Relaxed structures from a DFT study of Ta(NtBu)(NEt2)3 adsorbed on chlorinated rutile TiO2(110), with 2.6 terminal Cl and 2.6 bridging Cl per nm²

They can include metastable forms and reference structures, such as a clean host or a free molecule. Learned potentials proposed many of the starting structures, and made any amorphous part.

A slab (C16Cl12H63N4O150TaTi72), relaxed in r2SCAN+rVV10 with the first 108 atoms held:
318
Lattice="17.7045 0 0 0 12.9648 0 0 0 35" pbc="T T F"
H 0.857 6.479 5
H 3.808 6.479 5
H 6.759 6.479 5
H 9.71 6.479 5
H 12.66 6.479 5
H 15.611 6.479 5
H 0.857 12.962 5
H 3.808 12.962 5
H 6.759 12.962 5
H 9.71 12.962 5
H 12.66 12.962 5
H 15.611 12.962 5
H 2.945 4.038 5.433
H 5.896 4.038 5.433
H 8.846 4.038 5.433
H 11.797 4.038 5.433
H 14.748 4.038 5.433
H 17.698 4.038 5.433
O 2.939 6.291 5.391
O 5.889 6.291 5.391
O 8.84 6.291 5.391
O 11.791 6.291 5.391
O 14.742 6.291 5.391
O 17.692 6.291 5.391
H 2.945 10.521 5.433
H 5.896 10.521 5.433
H 8.846 10.521 5.433
H 11.797 10.521 5.433
H 14.748 10.521 5.433
H 17.699 10.521 5.433
O 2.938 12.774 5.391
O 5.889 12.773 5.391
O 8.84 12.773 5.391
O 11.791 12.773 5.391
O 14.742 12.773 5.391
O 17.692 12.774 5.391
O 0 3.241 6.001
O 2.951 3.241 6.001
O 5.902 3.241 6.001
O 8.852 3.241 6.001
O 11.803 3.241 6.001
O 14.754 3.241 6.001
O 0 9.724 6.001
O 2.951 9.724 6.001
O 5.901 9.724 6.001
O 8.852 9.724 6.001
O 11.803 9.724 6.001
O 14.754 9.724 6.001
Ti 0 0 7.27
Ti 2.951 0 7.27
Ti 5.902 0 7.27
Ti 8.852 0 7.27
Ti 11.803 0 7.27
Ti 14.754 0 7.27
O 1.475 1.269 7.27
O 4.426 1.269 7.27
O 7.377 1.269 7.27
O 10.328 1.269 7.27
O 13.278 1.269 7.27
O 16.229 1.269 7.27
Ti 1.475 3.241 7.27
Ti 4.426 3.241 7.27
Ti 7.377 3.241 7.27
Ti 10.328 3.241 7.27
Ti 13.278 3.241 7.27
Ti 16.229 3.241 7.27
O 1.475 5.214 7.27
O 4.426 5.214 7.27
O 7.377 5.214 7.27
O 10.328 5.214 7.27
O 13.278 5.214 7.27
O 16.229 5.214 7.27
Ti 0 6.482 7.27
Ti 2.951 6.482 7.27
Ti 5.902 6.482 7.27
Ti 8.852 6.482 7.27
Ti 11.803 6.482 7.27
Ti 14.754 6.482 7.27
O 1.475 7.751 7.27
O 4.426 7.751 7.27
O 7.377 7.751 7.27
O 10.328 7.751 7.27
O 13.278 7.751 7.27
O 16.229 7.751 7.27
Ti 1.475 9.724 7.27
Ti 4.426 9.724 7.27
Ti 7.377 9.724 7.27
Ti 10.328 9.724 7.27
Ti 13.278 9.724 7.27
Ti 16.229 9.724 7.27
O 1.475 11.696 7.27
O 4.426 11.696 7.27
O 7.377 11.696 7.27
O 10.328 11.696 7.27
O 13.278 11.696 7.27
O 16.229 11.696 7.27
O 0 3.241 8.538
O 2.951 3.241 8.538
O 5.902 3.241 8.538
O 8.852 3.241 8.538
O 11.803 3.241 8.538
O 14.754 3.241 8.538
O 0 9.724 8.538
O 2.951 9.724 8.538
O 5.901 9.724 8.538
O 8.852 9.724 8.538
O 11.803 9.724 8.538
O 14.754 9.724 8.538
O 0.009 6.461 9.286
O 2.963 6.466 9.293
O 5.895 6.468 9.279
O 8.883 6.466 9.272
O 11.835 6.463 9.309
O 14.736 6.457 9.305
O 0.032 12.949 9.273
O 2.98 12.945 9.31
O 5.883 12.94 9.304
O 8.861 12.943 9.285
O 11.816 12.949 9.291
O 14.748 12.95 9.278
Ti 7.385 6.463 10.356
Ti 16.165 6.469 10.449
Ti 16.237 12.945 10.354
Ti 7.318 12.951 10.443
O 1.471 1.963 10.543
O 4.434 1.963 10.547
O 7.387 1.962 10.529
O 10.335 1.96 10.535
O 13.293 1.962 10.545
O 16.234 1.956 10.528
Ti 0.014 3.239 10.54
Ti 5.908 3.231 10.548
Ti 11.806 3.243 10.522
O 1.467 4.489 10.546
O 4.436 4.496 10.534
O 7.383 4.501 10.531
O 10.339 4.492 10.543
O 16.237 4.485 10.549
Ti 1.5 6.48 10.489
Ti 10.447 6.466 10.496
O 1.482 8.443 10.536
O 4.44 8.445 10.544
O 7.381 8.439 10.528
O 10.325 8.446 10.541
O 13.287 8.446 10.55
O 16.239 8.445 10.532
Ti 2.953 9.725 10.516
Ti 8.868 9.722 10.537
Ti 14.76 9.714 10.547
O 1.486 10.975 10.544
O 7.384 10.968 10.547
O 10.32 10.972 10.543
O 13.289 10.979 10.532
O 16.236 10.984 10.528
Ti 1.594 12.949 10.497
Ti 10.357 12.962 10.495
Ti 2.965 3.216 10.583
Ti 8.851 3.226 10.642
Ti 14.757 3.21 10.559
O 13.294 4.481 10.576
Ti 4.347 6.456 10.598
Ti -0.001 9.71 10.644
Ti 5.905 9.693 10.558
Ti 11.817 9.698 10.588
O 4.44 10.964 10.576
Ti 13.197 12.938 10.595
Ti 13.308 6.47 10.736
Ti 4.457 12.952 10.734
O 0.012 6.459 11.785
O 2.954 6.466 11.822
O 5.924 6.475 11.8
O 8.835 6.473 11.776
O 14.795 6.47 11.847
O 8.864 12.941 11.784
O 11.806 12.946 11.816
O 5.942 12.953 11.847
O 14.78 12.955 11.798
O 17.682 12.953 11.781
O 11.793 6.463 11.855
O 2.941 12.947 11.856
O 2.977 3.235 12.502
O 5.909 3.233 12.501
O 8.851 3.233 12.545
O 11.794 3.223 12.509
O 2.939 9.704 12.508
O 11.829 9.72 12.503
O 14.763 9.727 12.502
O 17.702 9.722 12.547
O 14.789 3.217 12.584
O 17.693 3.213 12.572
O 5.935 9.702 12.579
O 8.846 9.703 12.566
Ti 8.859 6.467 13.542
Ti 0.006 12.948 13.547
Ti 14.751 0.021 13.582
Ti 0.014 6.469 13.554
Ti 5.907 6.499 13.588
Ti 8.87 12.951 13.554
Ti 16.253 3.241 13.693
Ti 7.406 9.722 13.683
O 1.451 1.244 13.823
O 7.434 1.244 13.803
O 10.307 1.237 13.846
O 13.298 1.246 13.842
Ti 1.654 3.226 13.844
Ti 7.255 3.241 13.806
Ti 10.388 3.223 13.809
O 1.476 5.213 13.843
O 10.277 5.207 13.821
O 1.452 7.718 13.847
O 4.452 7.73 13.845
O 10.305 7.727 13.819
O 16.287 7.728 13.806
Ti 1.534 9.702 13.811
Ti 16.104 9.727 13.811
O 1.427 11.689 13.822
O 4.429 1.217 13.874
O 16.238 1.238 13.897
Ti 13.154 3.264 13.885
O 4.473 5.241 13.885
O 7.38 5.231 13.851
O 13.302 5.21 13.884
O 16.274 5.194 13.86
O 7.387 7.726 13.873
O 13.28 7.7 13.874
Ti 4.301 9.739 13.871
Ti 10.507 9.713 13.852
O 4.446 11.692 13.874
O 7.425 11.678 13.852
O 10.329 11.698 13.852
O 13.324 11.727 13.894
O 16.228 11.722 13.892
Ti 5.936 0.007 14.015
Ti 4.462 3.221 13.962
Ti 2.964 6.458 14.035
Ti 11.787 6.476 14.037
Ti 14.786 6.494 14.031
Ti 13.313 9.708 13.966
Ti 2.938 12.952 14.028
Ti 11.815 12.948 14.068
O 2.986 3.225 15.031
O 5.921 3.218 15.026
O 11.77 3.236 14.999
O 2.921 9.714 14.999
O 11.838 9.71 15.034
O 14.773 9.692 15.024
Cl 5.854 9.678 15.649
Cl 8.916 9.703 15.646
Cl 0.07 3.233 15.652
Cl 8.852 3.211 15.666
Cl 14.703 3.16 15.662
Cl 0.001 9.7 15.67
Cl 6.127 0.08 16.239
Cl 14.978 6.568 16.247
Cl 11.784 0.027 16.284
H 8.057 6.264 16.339
Cl 11.592 6.445 16.253
Cl 2.94 6.486 16.265
Cl 2.749 12.921 16.252
H 6.483 7.095 16.449
H 6.576 5.308 16.554
C 7.07 6.247 16.815
H 3.089 3.598 17.484
H 3.238 9.193 17.564
H 4.746 4.097 17.749
H 4.56 1.682 18.074
H 4.871 8.848 18.101
H 0.98 7.662 18.153
H 8.976 7.67 18.203
C 3.862 3.706 18.254
C 7.246 6.36 18.335
H 7.426 8.523 18.303
H 1.121 9.409 18.346
H 1.087 3.32 18.421
H 0.89 5.073 18.362
H 9.027 5.114 18.352
H 4.392 11.223 18.413
C 3.882 9.136 18.453
H 7.514 4.226 18.616
C 7.987 7.66 18.668
C 8.048 5.153 18.836
C 4.175 2.34 18.854
C 0.989 8.471 18.885
C 0.997 4.218 19.032
N 5.956 6.373 18.962
C 3.953 10.509 19.113
N 3.446 4.699 19.238
H 3.288 1.863 19.276
N 3.422 8.069 19.335
H 0.017 8.505 19.381
H 2.966 10.886 19.387
H 4.929 2.428 19.64
H 0.087 4.124 19.628
H 8.107 7.759 19.748
Ta 4.397 6.375 19.791
C 2.208 4.391 19.942
H 8.197 5.221 19.916
C 2.096 8.264 19.911
H 4.575 10.474 20.012
H 1.853 7.384 20.523
H 2.337 3.493 20.562
H 2.11 9.113 20.61
H 2.003 5.205 20.652
H 6.356 4.05 21.475
N 4.845 6.327 21.747
H 6.925 6.452 21.666
C 6.156 6.027 22.314
H 2.824 6.366 22.307
C 6.385 4.525 22.457
H 3.693 8.689 22.536
C 3.811 6.545 22.75
H 7.358 4.323 22.911
H 5.615 4.067 23.08
H 6.253 6.511 23.294
C 3.84 7.957 23.331
H 3.914 5.803 23.554
H 4.798 8.165 23.808
H 3.054 8.084 24.078

A slab (C16Cl12H63N4O150TaTi72), relaxed in r2SCAN+rVV10 with the first 108 atoms held:
318
Lattice="17.7045 0 0 0 12.9648 0 0 0 35" pbc="T T F"
H 0.857 6.479 5
H 3.808 6.479 5
H 6.759 6.479 5
H 9.71 6.479 5
H 12.66 6.479 5
H 15.611 6.479 5
H 0.857 12.962 5
H 3.808 12.962 5
H 6.759 12.962 5
H 9.71 12.962 5
H 12.66 12.962 5
H 15.611 12.962 5
H 2.945 4.038 5.433
H 5.896 4.038 5.433
H 8.846 4.038 5.433
H 11.797 4.038 5.433
H 14.748 4.038 5.433
H 17.698 4.038 5.433
O 2.939 6.291 5.391
O 5.889 6.291 5.391
O 8.84 6.291 5.391
O 11.791 6.291 5.391
O 14.742 6.291 5.391
O 17.692 6.291 5.391
H 2.945 10.521 5.433
H 5.896 10.521 5.433
H 8.846 10.521 5.433
H 11.797 10.521 5.433
H 14.748 10.521 5.433
H 17.699 10.521 5.433
O 2.938 12.774 5.391
O 5.889 12.773 5.391
O 8.84 12.773 5.391
O 11.791 12.773 5.391
O 14.742 12.773 5.391
O 17.692 12.774 5.391
O 0 3.241 6.001
O 2.951 3.241 6.001
O 5.902 3.241 6.001
O 8.852 3.241 6.001
O 11.803 3.241 6.001
O 14.754 3.241 6.001
O 0 9.724 6.001
O 2.951 9.724 6.001
O 5.901 9.724 6.001
O 8.852 9.724 6.001
O 11.803 9.724 6.001
O 14.754 9.724 6.001
Ti 0 0 7.27
Ti 2.951 0 7.27
Ti 5.902 0 7.27
Ti 8.852 0 7.27
Ti 11.803 0 7.27
Ti 14.754 0 7.27
O 1.475 1.269 7.27
O 4.426 1.269 7.27
O 7.377 1.269 7.27
O 10.328 1.269 7.27
O 13.278 1.269 7.27
O 16.229 1.269 7.27
Ti 1.475 3.241 7.27
Ti 4.426 3.241 7.27
Ti 7.377 3.241 7.27
Ti 10.328 3.241 7.27
Ti 13.278 3.241 7.27
Ti 16.229 3.241 7.27
O 1.475 5.214 7.27
O 4.426 5.214 7.27
O 7.377 5.214 7.27
O 10.328 5.214 7.27
O 13.278 5.214 7.27
O 16.229 5.214 7.27
Ti 0 6.482 7.27
Ti 2.951 6.482 7.27
Ti 5.902 6.482 7.27
Ti 8.852 6.482 7.27
Ti 11.803 6.482 7.27
Ti 14.754 6.482 7.27
O 1.475 7.751 7.27
O 4.426 7.751 7.27
O 7.377 7.751 7.27
O 10.328 7.751 7.27
O 13.278 7.751 7.27
O 16.229 7.751 7.27
Ti 1.475 9.724 7.27
Ti 4.426 9.724 7.27
Ti 7.377 9.724 7.27
Ti 10.328 9.724 7.27
Ti 13.278 9.724 7.27
Ti 16.229 9.724 7.27
O 1.475 11.696 7.27
O 4.426 11.696 7.27
O 7.377 11.696 7.27
O 10.328 11.696 7.27
O 13.278 11.696 7.27
O 16.229 11.696 7.27
O 0 3.241 8.538
O 2.951 3.241 8.538
O 5.902 3.241 8.538
O 8.852 3.241 8.538
O 11.803 3.241 8.538
O 14.754 3.241 8.538
O 0 9.724 8.538
O 2.951 9.724 8.538
O 5.901 9.724 8.538
O 8.852 9.724 8.538
O 11.803 9.724 8.538
O 14.754 9.724 8.538
O 0.009 6.461 9.286
O 2.963 6.466 9.293
O 5.894 6.468 9.28
O 8.882 6.465 9.272
O 11.835 6.463 9.309
O 14.735 6.457 9.305
O 0.032 12.949 9.272
O 2.98 12.945 9.31
O 5.883 12.94 9.304
O 8.86 12.943 9.285
O 11.815 12.949 9.291
O 14.748 12.951 9.277
Ti 7.384 6.462 10.357
Ti 16.164 6.469 10.448
Ti 16.237 12.945 10.353
Ti 7.317 12.951 10.444
O 1.471 1.963 10.543
O 4.433 1.964 10.547
O 7.386 1.962 10.53
O 10.335 1.96 10.535
O 13.293 1.962 10.545
O 16.233 1.956 10.528
Ti 0.014 3.24 10.54
Ti 5.907 3.231 10.547
Ti 11.806 3.243 10.522
O 1.467 4.49 10.545
O 4.435 4.496 10.534
O 7.383 4.501 10.531
O 10.338 4.492 10.543
O 16.236 4.485 10.548
Ti 1.5 6.481 10.488
Ti 10.447 6.466 10.495
O 1.482 8.443 10.537
O 4.439 8.445 10.545
O 7.38 8.439 10.529
O 10.324 8.446 10.541
O 13.287 8.446 10.55
O 16.239 8.445 10.532
Ti 2.953 9.726 10.516
Ti 8.867 9.722 10.538
Ti 14.759 9.714 10.547
O 1.486 10.975 10.543
O 7.384 10.968 10.547
O 10.319 10.972 10.543
O 13.288 10.979 10.532
O 16.235 10.984 10.527
Ti 1.594 12.949 10.497
Ti 10.357 12.962 10.495
Ti 2.964 3.216 10.582
Ti 8.851 3.226 10.641
Ti 14.756 3.21 10.558
O 13.293 4.481 10.576
Ti 4.347 6.456 10.599
Ti 5.905 9.693 10.559
Ti 11.816 9.698 10.588
Ti 17.703 9.711 10.643
O 4.44 10.964 10.575
Ti 13.196 12.938 10.595
Ti 13.308 6.47 10.737
Ti 4.457 12.952 10.735
O 0.01 6.456 11.784
O 2.954 6.466 11.822
O 5.923 6.474 11.803
O 8.835 6.475 11.775
O 14.795 6.47 11.847
O 8.864 12.941 11.784
O 11.805 12.946 11.816
O 5.941 12.953 11.847
O 14.779 12.955 11.797
O 17.682 12.953 11.781
O 11.793 6.462 11.854
O 2.941 12.946 11.856
O 2.976 3.237 12.502
O 5.906 3.235 12.501
O 8.851 3.232 12.544
O 11.793 3.223 12.509
O 2.94 9.707 12.507
O 11.828 9.72 12.504
O 14.761 9.727 12.501
O 17.7 9.726 12.545
O 14.788 3.217 12.583
O 17.692 3.215 12.572
O 5.935 9.702 12.581
O 8.844 9.702 12.568
Ti 8.859 6.467 13.54
Ti 0.005 12.949 13.546
Ti 14.751 0.021 13.581
Ti 0.013 6.469 13.553
Ti 5.906 6.498 13.592
Ti 8.869 12.951 13.554
Ti 16.251 3.241 13.691
Ti 7.405 9.722 13.686
O 1.452 1.244 13.822
O 7.433 1.244 13.803
O 10.306 1.236 13.846
O 13.297 1.247 13.842
Ti 1.654 3.23 13.844
Ti 7.254 3.241 13.805
Ti 10.386 3.223 13.809
O 1.475 5.214 13.846
O 7.381 5.229 13.847
O 10.277 5.207 13.82
O 1.447 7.722 13.836
O 4.452 7.731 13.844
O 10.305 7.727 13.819
O 16.286 7.728 13.805
Ti 1.534 9.703 13.807
Ti 16.102 9.728 13.81
O 1.426 11.691 13.822
O 4.427 1.218 13.874
O 16.236 1.239 13.896
Ti 13.153 3.263 13.885
O 4.469 5.244 13.896
O 13.301 5.21 13.884
O 16.274 5.193 13.861
O 7.387 7.724 13.877
O 13.279 7.7 13.875
Ti 4.3 9.742 13.873
Ti 10.506 9.713 13.853
O 4.446 11.693 13.876
O 7.424 11.678 13.855
O 10.328 11.698 13.853
O 13.322 11.727 13.893
O 16.227 11.723 13.891
Ti 5.935 0.008 14.019
Ti 4.461 3.221 13.962
Ti 2.963 6.465 14.035
Ti 11.786 6.475 14.037
Ti 14.785 6.494 14.032
Ti 13.312 9.708 13.966
Ti 2.934 12.954 14.031
Ti 11.814 12.948 14.069
O 2.986 3.226 15.032
O 5.92 3.216 15.025
O 11.768 3.236 14.999
O 2.918 9.715 14.998
O 11.837 9.71 15.034
O 14.772 9.693 15.023
Cl 8.916 9.7 15.649
Cl 0.07 3.221 15.651
Cl 8.85 3.213 15.665
Cl 14.702 3.16 15.662
Cl -0.001 9.704 15.664
Cl 5.851 9.677 15.653
Cl 6.125 0.085 16.242
Cl 14.978 6.569 16.248
Cl 11.784 0.027 16.284
H 7.907 6.194 16.326
Cl 11.591 6.444 16.252
Cl 2.908 6.529 16.263
Cl 2.752 12.921 16.256
H 6.342 7.044 16.439
H 6.416 5.253 16.53
C 6.92 6.185 16.799
H 4.228 4.223 17.488
H 3.235 9.305 17.598
H 2.682 3.421 17.676
H 4.526 1.827 18.047
H 0.967 7.967 18.009
H 4.846 8.877 18.142
C 3.573 3.752 18.222
H 0.687 4.173 18.177
H 8.84 7.572 18.203
H 8.866 5.027 18.345
C 7.093 6.284 18.32
H 7.302 8.445 18.304
H 1.137 9.674 18.414
C 3.863 9.191 18.493
H 4.433 11.263 18.534
H 7.345 4.144 18.564
C 7.85 7.572 18.664
C 4.283 2.547 18.831
C 7.879 5.063 18.812
H 0.67 5.817 18.805
C 0.959 8.683 18.832
N 5.802 6.309 18.944
C 0.705 4.765 19.091
N 3.2 4.754 19.216
C 3.978 10.533 19.207
H 5.21 2.861 19.315
N 3.349 8.113 19.328
H 17.67 8.684 19.284
H 3.004 10.926 19.504
H 3.66 2.041 19.572
H 17.509 4.529 19.662
H 7.968 7.661 19.746
Ta 4.244 6.378 19.774
C 1.954 4.468 19.916
H 8.008 5.109 19.895
C 2.011 8.325 19.874
H 4.604 10.444 20.098
H 1.946 3.417 20.238
H 1.7 7.403 20.386
H 2.035 9.104 20.65
H 1.922 5.056 20.844
H 6.027 3.934 21.535
N 4.681 6.321 21.73
H 6.764 6.295 21.666
C 5.962 5.943 22.318
H 2.665 6.557 22.256
C 6.082 4.434 22.503
H 3.739 8.791 22.463
C 3.658 6.649 22.714
H 7.034 4.176 22.973
H 5.276 4.05 23.131
H 6.087 6.446 23.285
C 3.804 8.062 23.273
H 3.678 5.914 23.53
H 4.767 8.193 23.767
H 3.018 8.273 24.001

A slab (C16Cl12H63N4O150TaTi72), relaxed in r2SCAN+rVV10 with the first 108 atoms held:
318
Lattice="17.7045 0 0 0 12.9648 0 0 0 35" pbc="T T F"
H 0.857 6.479 5
H 3.808 6.479 5
H 6.759 6.479 5
H 9.71 6.479 5
H 12.66 6.479 5
H 15.611 6.479 5
H 0.857 12.962 5
H 3.808 12.962 5
H 6.759 12.962 5
H 9.71 12.962 5
H 12.66 12.962 5
H 15.611 12.962 5
H 2.945 4.038 5.433
H 5.896 4.038 5.433
H 8.846 4.038 5.433
H 11.797 4.038 5.433
H 14.748 4.038 5.433
H 17.698 4.038 5.433
O 2.939 6.291 5.391
O 5.889 6.291 5.391
O 8.84 6.291 5.391
O 11.791 6.291 5.391
O 14.742 6.291 5.391
O 17.692 6.291 5.391
H 2.945 10.521 5.433
H 5.896 10.521 5.433
H 8.846 10.521 5.433
H 11.797 10.521 5.433
H 14.748 10.521 5.433
H 17.699 10.521 5.433
O 2.938 12.774 5.391
O 5.889 12.773 5.391
O 8.84 12.773 5.391
O 11.791 12.773 5.391
O 14.742 12.773 5.391
O 17.692 12.774 5.391
O 0 3.241 6.001
O 2.951 3.241 6.001
O 5.902 3.241 6.001
O 8.852 3.241 6.001
O 11.803 3.241 6.001
O 14.754 3.241 6.001
O 0 9.724 6.001
O 2.951 9.724 6.001
O 5.901 9.724 6.001
O 8.852 9.724 6.001
O 11.803 9.724 6.001
O 14.754 9.724 6.001
Ti 0 0 7.27
Ti 2.951 0 7.27
Ti 5.902 0 7.27
Ti 8.852 0 7.27
Ti 11.803 0 7.27
Ti 14.754 0 7.27
O 1.475 1.269 7.27
O 4.426 1.269 7.27
O 7.377 1.269 7.27
O 10.328 1.269 7.27
O 13.278 1.269 7.27
O 16.229 1.269 7.27
Ti 1.475 3.241 7.27
Ti 4.426 3.241 7.27
Ti 7.377 3.241 7.27
Ti 10.328 3.241 7.27
Ti 13.278 3.241 7.27
Ti 16.229 3.241 7.27
O 1.475 5.214 7.27
O 4.426 5.214 7.27
O 7.377 5.214 7.27
O 10.328 5.214 7.27
O 13.278 5.214 7.27
O 16.229 5.214 7.27
Ti 0 6.482 7.27
Ti 2.951 6.482 7.27
Ti 5.902 6.482 7.27
Ti 8.852 6.482 7.27
Ti 11.803 6.482 7.27
Ti 14.754 6.482 7.27
O 1.475 7.751 7.27
O 4.426 7.751 7.27
O 7.377 7.751 7.27
O 10.328 7.751 7.27
O 13.278 7.751 7.27
O 16.229 7.751 7.27
Ti 1.475 9.724 7.27
Ti 4.426 9.724 7.27
Ti 7.377 9.724 7.27
Ti 10.328 9.724 7.27
Ti 13.278 9.724 7.27
Ti 16.229 9.724 7.27
O 1.475 11.696 7.27
O 4.426 11.696 7.27
O 7.377 11.696 7.27
O 10.328 11.696 7.27
O 13.278 11.696 7.27
O 16.229 11.696 7.27
O 0 3.241 8.538
O 2.951 3.241 8.538
O 5.902 3.241 8.538
O 8.852 3.241 8.538
O 11.803 3.241 8.538
O 14.754 3.241 8.538
O 0 9.724 8.538
O 2.951 9.724 8.538
O 5.901 9.724 8.538
O 8.852 9.724 8.538
O 11.803 9.724 8.538
O 14.754 9.724 8.538
O 0.009 6.461 9.286
O 2.964 6.467 9.291
O 5.896 6.468 9.278
O 8.885 6.466 9.273
O 11.833 6.463 9.31
O 14.735 6.457 9.305
O 0.03 12.948 9.271
O 2.982 12.945 9.309
O 5.884 12.94 9.304
O 8.862 12.943 9.286
O 11.816 12.948 9.293
O 14.747 12.95 9.279
Ti 7.385 6.462 10.354
Ti 16.17 6.468 10.443
Ti 16.237 12.945 10.356
Ti 7.312 12.951 10.448
O 1.472 1.963 10.541
O 4.435 1.964 10.55
O 7.387 1.962 10.532
O 10.335 1.96 10.536
O 13.292 1.962 10.544
O 16.233 1.956 10.528
Ti 0.016 3.239 10.538
Ti 5.908 3.231 10.547
Ti 11.806 3.243 10.517
O 1.468 4.49 10.543
O 4.437 4.496 10.532
O 7.384 4.501 10.528
O 10.339 4.492 10.544
O 16.236 4.486 10.547
Ti 1.505 6.48 10.495
Ti 10.447 6.466 10.497
O 1.483 8.443 10.535
O 4.441 8.445 10.545
O 7.381 8.439 10.528
O 10.323 8.445 10.543
O 13.286 8.446 10.547
O 16.239 8.444 10.529
Ti 2.954 9.726 10.521
Ti 8.866 9.721 10.54
Ti 14.76 9.713 10.547
O 1.486 10.974 10.543
O 7.385 10.967 10.549
O 10.319 10.972 10.546
O 13.288 10.979 10.534
O 16.235 10.983 10.531
Ti 1.595 12.949 10.495
Ti 10.353 12.962 10.489
Ti 2.965 3.216 10.587
Ti 8.851 3.227 10.644
Ti 14.758 3.21 10.559
O 13.292 4.482 10.576
Ti 4.345 6.455 10.595
Ti -0.001 9.709 10.642
Ti 5.905 9.693 10.559
Ti 11.817 9.698 10.583
O 4.442 10.964 10.577
Ti 13.2 12.938 10.598
Ti 13.31 6.469 10.734
Ti 4.456 12.952 10.736
O 0.012 6.459 11.784
O 2.954 6.464 11.816
O 5.927 6.473 11.798
O 8.83 6.471 11.782
O 14.794 6.471 11.847
O 8.864 12.941 11.784
O 11.806 12.948 11.822
O 5.943 12.953 11.846
O 14.777 12.957 11.8
O 17.688 12.956 11.776
O 11.793 6.464 11.856
O 2.941 12.945 11.854
O 2.977 3.237 12.503
O 5.91 3.245 12.502
O 8.85 3.24 12.546
O 11.791 3.221 12.508
O -0.001 9.715 12.544
O 2.942 9.705 12.509
O 11.828 9.717 12.502
O 14.761 9.715 12.501
O 14.787 3.22 12.579
O 17.698 3.22 12.567
O 5.938 9.699 12.584
O 8.841 9.696 12.573
Ti 8.859 6.466 13.547
Ti 0.007 12.949 13.541
Ti 14.759 0.016 13.588
Ti 0.018 6.469 13.554
Ti 5.899 6.503 13.582
Ti 8.866 12.951 13.554
Ti 16.258 3.239 13.684
Ti 7.4 9.723 13.693
O 1.453 1.244 13.819
O 7.435 1.245 13.806
O 10.303 1.237 13.845
O 13.305 1.247 13.844
Ti 7.251 3.245 13.811
Ti 10.386 3.22 13.81
O 10.279 5.206 13.821
O 1.455 7.719 13.846
O 4.446 7.729 13.842
O 10.304 7.726 13.825
O 16.286 7.726 13.804
Ti 1.536 9.705 13.809
Ti 10.506 9.708 13.846
Ti 16.107 9.723 13.807
O 1.425 11.689 13.82
O 10.329 11.695 13.845
O 16.232 11.712 13.85
O 4.428 1.218 13.874
O 16.239 1.243 13.873
Ti 1.655 3.23 13.852
Ti 13.153 3.256 13.872
O 1.477 5.215 13.852
O 4.472 5.244 13.894
O 7.376 5.24 13.891
O 13.299 5.209 13.874
O 16.277 5.195 13.853
O 7.386 7.721 13.898
O 13.28 7.699 13.875
Ti 4.302 9.746 13.885
O 4.45 11.692 13.884
O 7.422 11.676 13.86
O 13.325 11.723 13.886
Ti 5.934 0.012 14.032
Ti 4.46 3.225 13.966
Ti 11.79 6.469 14.028
Ti 14.788 6.489 14.016
Ti 13.314 9.703 13.961
Ti 11.816 12.942 14.036
Ti 2.934 12.958 14.037
Ti 2.963 6.466 14.068
O 2.986 3.228 15.034
O 5.921 3.21 15.024
O 11.773 3.231 14.998
O 2.917 9.718 14.998
O 11.84 9.707 15.031
O 14.773 9.7 15.025
Cl 0.064 3.22 15.647
Cl 8.852 3.219 15.668
Cl 14.705 3.194 15.65
Cl 5.851 9.642 15.662
Cl 0 9.694 15.666
Cl 8.924 9.717 15.654
Cl 6.125 0.086 16.247
Cl 14.978 6.564 16.24
Cl 11.791 0.015 16.265
Cl 11.601 6.431 16.252
Cl 2.932 6.509 16.284
H 16.893 12.727 16.334
Cl 2.74 12.927 16.253
H 15.33 0.614 16.448
H 15.4 11.79 16.547
C 15.906 12.722 16.811
H 11.848 10.114 17.501
H 12.122 2.76 17.582
H 13.511 10.624 17.705
H 13.363 8.208 18.018
H 9.862 1.27 18.076
H 13.745 2.408 18.144
H 0.127 1.151 18.2
C 12.65 10.223 18.242
H 16.293 2.023 18.308
H 0.145 11.559 18.346
C 16.085 12.828 18.331
H 10.001 3.006 18.353
H 9.844 9.937 18.448
C 12.749 2.689 18.482
H 13.25 4.779 18.486
H 9.687 11.694 18.495
H 16.325 10.689 18.602
C 16.844 1.151 18.667
C 9.854 2.044 18.844
C 12.999 8.855 18.818
C 16.87 11.608 18.828
N 14.795 12.856 18.958
C 9.798 10.8 19.112
C 12.806 4.05 19.167
N 12.266 11.205 19.249
N 12.274 1.607 19.337
H 8.87 2.058 19.316
H 12.133 8.363 19.267
H 11.814 4.418 19.438
H 13.78 8.945 19.576
H 16.968 1.244 19.748
H 8.909 10.693 19.736
Ta 13.237 12.873 19.791
C 10.934 1.787 19.887
H 17.017 11.668 19.908
C 11.046 10.896 19.983
H 13.417 4.002 20.072
H 10.67 0.882 20.452
H 10.933 2.606 20.622
H 11.173 9.965 20.553
H 10.892 11.677 20.741
H 15.114 10.502 21.515
N 13.686 12.836 21.746
H 15.768 12.885 21.662
H 11.67 0.014 22.304
C 14.986 12.5 22.318
H 12.639 2.298 22.484
C 15.162 10.994 22.488
C 12.664 0.156 22.744
H 16.126 10.765 22.946
H 14.375 10.575 23.12
H 15.101 0.033 23.288
C 12.755 1.577 23.295
H 12.734 12.391 23.564
H 13.722 1.755 23.767
H 11.976 1.754 24.039
